Calculations on Hf₃InN [Cmcm] with r2SCANh yield a ΔE_f of -0.98 eV/atom.
Calculations on La₈Sc₇InO₂₄ [P1̄] with hybrid DFT (HSE06) yield an atomic volume of 13.3 Å³ per atom.
Calculations on Sm2O3 [Immm] with the study of doping limits (r2SCAN+rVV10, against HSE06's band edges) yield a p-type dopability limit above the valence band edge of 0.60 eV and an n-type pinning energy below the CBM of -0.58 eV.
With DFT (r2SCAN), we obtain for the (0001) facet of CsK(ClO₄)₂ [R3̄m] a specific surface energy of 0.20 J m-2.